Simulation summary

SevenNet-0+D3(BJ) (machine-learned potential) predicts that monoclinic hafnium tin sulfide (HfSnS4) (P2_1/m) has a mean atomic volume of 21.8 Å3/atom. PBEsol predicts that monoclinic cesium potassium sodium arsenide (Cs3K2NaAs2) (C2/m) has a mean atomic volume of 45.4 Å3/atom. PBEsol predicts that rhombohedral Sc-Pt-Ni-Au compound Sc4PtNi2Au (R-3m) has a mean atomic volume of 16.8 Å3/atom. r²SCAN predicts that monoclinic scandium gallium nitride (ScGaN2) (Cm) has a mean atomic volume of 12.5 Å3/atom. r²SCAN+rVV10 gives Mn2NiO8 (P-3) a mean atomic volume of 12.8 Å3/atom. WC predicts that trigonal rubidium lithium palladium fluoride (RbLiPdF6) (P312) has a mean atomic volume of 16.3 Å3/atom. r²SCAN+D3(BJ) predicts that MoVS4 (C2/m) has a mean atomic volume of 17.4 Å3/atom. MACE-MPA-0 (machine-learned potential) gives orthorhombic Ni-Cu-Au compound Ni5Cu3Au (Imm2) a mean atomic volume of 12.0 Å3/atom. r²SCAN+D4 predicts that monoclinic B3NPAs (Cm) has a mean atomic volume of 10.8 Å3/atom. PBEsol predicts that monoclinic francium sodium iodide (Fr2Na3I5) (C2/m) has a mean atomic volume of 43.0 Å3/atom. PET-OMat-S (machine-learned potential) predicts that monoclinic lithium tin bromide (LiSnBr3) (P2_1/m) has a mean atomic volume of 33.8 Å3/atom. r²SCAN predicts that orthorhombic Ba-Sn-Bi compound Ba2SnBi2 (Immm) has a mean atomic volume of 38.5 Å3/atom. HSE06 predicts that rhombohedral calcium orthovanadate (Ca3V2O8) (R-3m) has a mean atomic volume of 12.9 Å3/atom. SevenNet-l3i5 (machine-learned potential) predicts that triclinic Cd4As7P (P1) has a mean atomic volume of 28.2 Å3/atom. MACE-MPA-0 (machine-learned potential) gives Fe6GaGe (P4/mmm) a mean atomic volume of 12.1 Å3/atom. r²SCAN gives monoclinic CdCs2AsH (P2_1/m) a mean atomic volume of 34.9 Å3/atom. MACE-MPA-0 (machine-learned potential) gives tetragonal lanthanum iron cobalt boride (LaFeCoB2) (I-4m2) a mean atomic volume of 13.2 Å3/atom. r²SCAN-L gives hexagonal Mg-Ni-Ga compound MgNiGa (P-62m) a mean atomic volume of 14.5 Å3/atom. PBEsol predicts that Y4Sb3Bi (I4/mmm) has a mean atomic volume of 29.1 Å3/atom. SevenNet-0 (machine-learned potential) gives monoclinic Ca5N2S2 (C2/m) a mean atomic volume of 21.1 Å3/atom. PET-OMAD-S (machine-learned potential) predicts that orthorhombic lithium calcium arsenide (LiCaAs) (Pnma) has a mean atomic volume of 20.0 Å3/atom. SevenNet-l3i5 (machine-learned potential) predicts that monoclinic Ta-Bi compound Ta5Bi (P2/m) (remark: doubtful: it relaxed to a cell whose proportions differ from the given one's by over 8%) has a mean atomic volume of 19.2 Å3/atom. HSE06 gives triclinic Sn4K2Se5S3 (P1) a mean atomic volume of 32.7 Å3/atom. PBEsol predicts that monoclinic manganese iron tin fluoride (MnFeSnF6) (C2) has a mean atomic volume of 14.6 Å3/atom.